First-principles data

Q: What does r2SCAN give for orthorhombic Ba-Sr-In compound Ba$_3$Sr$_4$In$_4$ (Immm)?
A: The J$_s$ is 0.008 T and the spin polarization at the Fermi level is 30 %.

Task: estimate the r2SCAN result for Ba2Zn3Ga (Cm).
Answer: imaginary part of the interband dielectric function at 0.5 eV 43, imaginary part of the interband dielectric function at 0.75 eV 37, imaginary part of the interband dielectric function at 1 eV 33, imaginary part of the interband dielectric function at 1.25 eV 24, imaginary part of the interband dielectric function at 1.5 eV 21 and imaginary part of the interband dielectric function at 2 eV 16

Q: What does r2SCAN give for HfNiP (P-6m2)?
A: The free-carrier plasma frequency is 4.66 eV, the RMS Fermi velocity is 4.69 ×10⁵ m/s, the product of electrical resistivity ρ and carrier mean free path λ is 11.3 ×10⁻¹⁶ Ω m², the min. plasma freq. is 4.58 eV, the largest principal plasma frequency is 4.82 eV and the resistivity–mean free path product along the best axis is 9.85 ×10⁻¹⁶ Ω m².

Q: What does r2SCAN give for Y3Pd4Al7 (C2/m)?
A: The nearest-neighbour Pd–Al distance is 2.52 Å and the nearest-neighbour Y–Pd distance is 2.97 Å.

Q: What does r2SCAN give for tetragonal Sc-Ti-Co compound Sc$_3$TiCo$_4$ (P4/mmm)?
A: The Sc 3d partial density of states at the Fermi level per eV per Sc atom is 0.26, the Ti 3d partial density of states at the Fermi level per eV per Ti atom is 0.47 and the Co 3d partial density of states at the Fermi level per eV per Co atom is 0.15.

Q: What does r2SCAN give for pyrite-type CdS2 (Pa-3)?
A: The m$_e$* is 0.64 m_e.

Task: estimate the r2SCAN result for tetragonal Cu-Au-Sn compound CuAu$_6$Sn (P4/mmm).
Answer: ΔH$_f$ 0.02 eV per atom

Task: estimate the r2SCAN result for GdPt4In (F-43m).
Answer: wavelength of the reflectance dip 700 nm and R$_{min}$ at the reflectivity dip 53 %

Task: estimate the r2SCAN result for YBi2TaO7 (Imma).
Answer: m$_e$* 0.83 m_e

Task: estimate the r2SCAN result for Ca2RhPdN (P4/mmm).
Answer: σ$_{abs}$/V for a small spherical nanoparticle in water at λ = 400–700 nm 30 μm²/μm³ and σ$_{abs}$/V for a small spherical nanoparticle in water at λ = 700–1350 nm 5.7 μm²/μm³

Q: What does r2SCAN give for hexagonal Mg-Ir compound Mg$_3$Ir (P6$_3$cm)?
A: The average net Bader charge per Mg atom is 1.49 e and the average net Bader charge per Ir atom is -4.47 e.

Q: What does r2SCAN give for tetragonal Mn-Co-Zn-Ga compound MnCoZnGa (I$\bar{4}$2m)?
A: The average volume per atom is 12.8 Å³/atom.

Q: What does r2SCAN+rVV10 give for BaAl2Se2S2 (Cccm)?
A: The m$_e$* is 0.64 m_e.

Q: What does r2SCAN give for La2Cu3AuSn4 (P-4m2)?
A: The real part of the relative permittivity at 633 nm is -0.90 and the ε″(633 nm) is 20.

Q: What does r2SCAN give for orthorhombic Ca-Pd-Zn compound Ca$_3$Pd$_2$Zn$_9$ (Immm)?
A: The density of electronic states at ε$_F$ is 0.40 per eV per atom.

Q: What does r2SCAN give for tetragonal Sr-Mg-Rh-Ga compound SrMg$_2$RhGa (P4/mmm)?
A: The real part of the relative permittivity at 633 nm is 6.8 and the ε″(633 nm) is 10.

Task: estimate the r2SCAN result for tetragonal Ba-Zn-Al compound BaZn$_2$Al$_6$ (P4/mmm).
Answer: electric field gradient V$_{zz}$ at Ba 1.26 ×10²¹ V/m², EFG asymmetry (Ba) 0.00, absolute value of eQV_zz/h at the barium nucleus 7.18 MHz, highest zero-field quadrupole resonance frequency of the Ba nuclei 3.59 MHz, electric field gradient V$_{zz}$ at Zn -1.82 ×10²¹ V/m² and EFG asymmetry (Zn) 0.00

Task: estimate the r2SCAN result for La8Au2Ga (C2/m).
Answer: spectral extent of optical hyperbolicity 0.00 eV and mean interband ε″ (800–2500 nm) 52

Task: estimate the r2SCAN result for trigonal RbTiIO$_6$ (P312).
Answer: energy offset between the first and second valence bands 0.17 eV

Task: estimate the r2SCAN result for tetragonal Ho-Ir compound Ho$_5$Ir$_3$ (P4/ncc).
Answer: average net Bader charge per Ho atom 1.42 e and average net Bader charge per Ir atom -2.36 e

Task: estimate the r2SCAN result for tetragonal Hf$_2$CuAs$_3$ (hafnium copper arsenide) (P$\bar{4}$m2).
Answer: Hf 5d partial density of states at the Fermi level per eV per Hf atom 0.43, Cu 3d partial density of states at the Fermi level per eV per Cu atom 0.14, As 4s partial density of states at the Fermi level per eV per As atom 0.007 and As 4p partial density of states at the Fermi level per eV per As atom 0.22

Task: estimate the r2SCAN result for hexagonal Ti$_4$AuC$_2$S (P$\bar{6}$m2).
Answer: real part of the relative permittivity at 633 nm -2.9 and ε″(633 nm) 15

Task: estimate the r2SCAN result for tetragonal Eu-Pd-In compound EuPd$_2$In$_7$ (I4/mmm).
Answer: average net Bader charge per Eu atom 1.14 e, average net Bader charge per Pd atom -0.91 e and average net Bader charge per In atom 0.10 e

Task: estimate the r2SCAN+rVV10 shifted to the HSE06 gap result for rhombohedral CsK$_2$Ag$_3$Sb$_2$ (cesium potassium silver antimonide) (R$\bar{3}$m).
Answer: RI (long-wavelength limit) 2.87, optical dielectric constant 8.25, optical constant n at 589 nm 3.80, Δn(λ → ∞) 0.087, birefringence (λ = 589 nm) 0.193 and direct absorption onset at α = 1 μm⁻¹ 1.62 eV